DFT results

With HSE06 ΔSCF on r2SCAN geometries, we obtain for Te on As's site next to interstitial H in zinc-blende GaAs (F-43m) (charge 0, atom: As with 4 Ga at 2.43 to 2.46 Å, 3.0 Å from the defect) (remark: such values missed their lab check; one k-point can split like atoms by about 0.3 eV) a core-level As 3d binding-energy shift (relative to the perfect crystal) of -0.15 eV.
With PBEsol ΔSCF on HSE06 geometries, we obtain for an As atom (bonded to 1 H at 1.52 Å, 1 Ga at 2.50 Å and 1 In at 2.65 Å; bonded to the added H; 0.8 Å into the In0.5Ga0.5As from the interface) at a regular As-As bond with added 2 H (charge 0; 1.2 Å into the In0.5Ga0.5As from the interface) in a stack of Al2O3-covered, arsenic-terminated In0.5Ga0.5As(001) (remark: atoms' shifts narrowly missed their lab check; one small model of the interface; the alloy is an ordered stand-in; atoms move off their sites) a core-level As 3d binding-energy shift (relative to the mean line inside the In0.5Ga0.5As without the defect) of 0.26 eV, an initial-state part of the As 3d shift (relative to the mean line inside the In0.5Ga0.5As without the defect) of 0.01 eV and a final-state (screening) part of the As 3d shift (relative to the mean line inside the In0.5Ga0.5As without the defect) of 0.25 eV.